Computed values

With GGA-PBEsol, we obtain for CuAlTe₂ (space group P3m1) a lowest optical phonon at the zone centre (negative if imaginary) of 33.00 cm⁻¹.